Simulation summary

Pt substituting for Si (Pt_Si) in chalcopyrite magnesium silicon arsenide (No. 122) (1/16 substitution) was studied in DD-RSH-CAM, where its net spin moment of the cell equals 2 μB and its largest spin moment on one atom equals 0.433 μB.

Within BEEF-vdW, Al3 Ga1 In1 Sb5 (010) (No. 8) (8.8 Å slab) is found to have an ionization potential of 4.98 eV.

Neutral Te on the Ga site (Te_Ga) (next to 1 In, 1 Se and 2 Te) in a sheet of Ga2 In6 Se7 Te1 (cell size N_atoms = 32) was studied in AM05, where its ionization potential equals 5.10 eV.

Neutral Cu in an interstitial position (Cu_i) in Al2 Ga1 In1 Sb4 (No. 38) (cell size N_atoms = 32) was studied in LDA, where its calculated gap between filled and empty levels equals 0.000 eV.

As2 Mg1 Sn2 (11-20) (No. 166) (4.0 Å slab) was studied in MACE-MPA-0 (machine-learned potential), where its surface energy equals 0.34 J/m2.

S substituting for Te (S_Te) (site 4 of 4) in Pd3 Pt1 Te8 (No. 164) (4.17% S substitution) was studied in r2SCAN+SOC, where its density of states within about 0.4 eV of the Fermi level equals 0.432 states/eV per atom.

Pb substituting for Si (Pb_Si) (site 5 of 5) in 15R-carborundum (1/35 substitution) was studied in r2SCAN, where its lattice constant a equals 3.096 Å, its lattice constant c equals 37.99 Å, its mean distance from the doped site to its 4 nearest neighbours equals 2.160 Å and its change in volume per atom equals 1.716 %.

Within PBEsol, Ru1 Ta4 (100) (No. 87) (3.6 Å slab) is found to have a density of states within about 0.2 eV of the Fermi level of 0.972 states/eV per atom.

BaAgCuSb2 (P4/nmm) was studied in TM (remark: doubtful: it includes the strain energy of another functional's geometry), where its formation energy equals -0.53 eV/atom.

Sc substituting for Mo (Sc_Mo) in C4 Mo1 Si2 Ta1 (No. 156) (1/4 substitution) was studied in r2SCAN+SOC, where its substitution energy equals -1.34 eV.

Neutral In on the Te site (In_Te) in Ga3 In1 Se3 Te1 (No. 156) (32-atom supercell, elemental reference states) was studied in PET-OMat-S (machine-learned potential) (remark: doubtful: it includes the strain energy of another functional's geometry), where its formation energy equals 2.08 eV.

Within r2SCAN, Al2 In3 Ti3 (10-10) (No. 189) (12.8 Å slab) is found to have a mean distance to the nearest neighbour of 2.768 Å, a distance between the film's outermost nuclei of 11.15 Å and a shortest distance between two atoms of 2.652 Å.